Computed values

| Crystal | Symmetry | Theory | Result |
|---|---|---|---|
| Al1 Mg5 Y6 | Cmmm | r²SCAN | interband ε2 (3 eV) 11; interband ε2 (5 eV) 5.4 |
| Ac2ScGaO6 | Fm-3m | r²SCAN shifted to the HSE06 gap | refractive index at long wavelengths 2.07; electronic permittivity 4.28; refractive index at 589 nm 2.10; Abbe number 44; onset of direct absorption at 1 per μm 6.10 eV; calculated onset above band gap 0.92 eV |
| La7 P5 S1 | Cmcm | r²SCAN+rVV10 | band centre from the Fermi level (filled shells, S 3p) -4.50 eV |
| In8 Mg4 Sr1 | I4/mmm | r²SCAN | reflectance (450 nm) 79 %; reflectance (550 nm) 76 %; reflectance (633 nm) 75 %; reflectance (650 nm) 75 % |
| C2H10F4MoN2O2 | P-1 | r²SCAN+U+rVV10 | calculated least direct gap 4.32 eV |
| PbPd2Pa2S6 | P-1 | r²SCAN | calculated least direct gap 0.99 eV; calculated band gap with spin-orbit coupling 0.76 eV |
| Au3 Ge4 Pd1 Sr2 | P-4m2 | r²SCAN | states at the Fermi level per eV per atom of its element (Sr 4d) 0.41; states at the Fermi level per eV per atom of its element (Pd 4d) 0.39; states at the Fermi level per eV per atom of its element (Au 5d) 0.14; states at the Fermi level per eV per atom of its element (Ge 4s) 0.079; states at the Fermi level per eV per atom of its element (Ge 4p) 0.54 |
| Cs2ThO3 | C2/m | r²SCAN | volume 22 Å³ per atom |